- diamond (carbon), substitutional S impurity adjacent to a substitutional Be impurity, charge -1, spin 1/2, about Cs symmetry, nucleus: S with 3 C at 1.70 to 1.78 Å and 1 Be at 1.76 Å, part of the defect and with the most spin: DD-PBE0 on HSE06 geometries quadrupole coupling eQVzz/h of ³³S 24.9 MHz, net spin on the atom (in its Voronoi cell) 0.269 electrons
- alpha-quartz SiO2 [P3221], S on O's site next to a vacancy of O, charge -1, spin 1/2, about C1 symmetry, nucleus: S with 2 Si at 2.07 to 2.15 Å, part of the defect, 2.15 Å from the atom with the most spin: hybrid DFT (HSE06) (remark: a lower, rearranged state exists) quadrupole coupling eQVzz/h of ³³S -21.1 MHz, field-gradient asymmetry η 0.85, net spin on the atom (in its Voronoi cell) 0.029 electrons, net s spin on the atom (in its PAW sphere) -0.001 electrons, net d spin on the atom (in its PAW sphere) 0.005 electrons